Computed values

When cubic Mg6SnO8 in Fm-3m, #225 is calculated with PBEsol+D3(BJ), the V/N is 10.1 Å^3/atom. We ran hybrid DFT (HSE06) on orthorhombic CaLaPdAu in Amm2, #38 and found that its electronic density of states near the Fermi level (within about 0.2 eV) is 0.522 states/eV per atom and its average electron speed at the Fermi level is 4.847 10⁵ m/s.